Simulation summary

LiAg$_3$Br$_4$ (I$\bar{4}$2m) by HSE06 → calculated max. energy gap near E$_F$ 3.091 eV, calculated HOMO-LUMO gap 3.091 eV
Sc2S2BrI, neutral I vacancy in a sheet, 36-atom cell by PBEsol → calculated max. energy gap near E$_F$ 1.800 eV, calculated HOMO-LUMO gap 0.000 eV
KAgZrF$_6$ (P312), Br at the F position, dopant: Br, 2.78% by PBEsol0 → calculated max. energy gap near E$_F$ 5.545 eV, calculated HOMO-LUMO gap 5.545 eV
Ga$_3$Al$_3$N$_5$P (Cm), O at the N position (site 1 of 5), 1 in every 15 substituted by HSE06 → calculated max. energy gap near E$_F$ 0.268 eV, calculated HOMO-LUMO gap 0.000 eV
9R-barium metasilicate by r²SCAN → calculated max. energy gap near E$_F$ 4.325 eV, calculated HOMO-LUMO gap 4.325 eV
Cd$_7$Se$_3$Te$_4$ (P1), Sb at the Se position (site 2 of 3), 1 in every 6 substituted by HSE06 → calculated max. energy gap near E$_F$ 1.089 eV, calculated HOMO-LUMO gap 0.000 eV
2H-YCuO$_2$, vanadium at the Cu position, 1 in every 8 substituted by r²SCAN+rVV10 → calculated max. energy gap near E$_F$ 0.372 eV, calculated HOMO-LUMO gap 0.274 eV; vs measured: undoped YCuO2 (phase not stated): optical gap = 3.5 eV
high-pressure clinoenstatite (MgSiO3) (C2/c), Pb substituting for Si, 12.5% Pb by HSE06 → calculated max. energy gap near E$_F$ 4.225 eV, calculated HOMO-LUMO gap 4.225 eV; vs measured: undoped MgSiO3 (enstatite, Pbca): band gap = 8.8 eV (300 K, normal-incidence specular reflectance)
Hg3STe2 (C2), I substituting for Te, 1 in 8 by r²SCAN → calculated max. energy gap near E$_F$ 0.410 eV, calculated HOMO-LUMO gap 0.000 eV
WMo2Se6, neutral Mo-on-Se antisite (next to 2 Mo and 1 W) in a sheet, 27-atom cell by LAK (remark: doubtful) → calculated max. energy gap near E$_F$ 0.631 eV
SnSb2Te4 (R-3m) by MS1 → calculated max. energy gap near E$_F$ 0.268 eV, calculated HOMO-LUMO gap 0.268 eV
LaY$_3$Sc$_4$O$_{12}$ (Pm) by TPSSh → calculated max. energy gap near E$_F$ 5.477 eV, calculated HOMO-LUMO gap 5.477 eV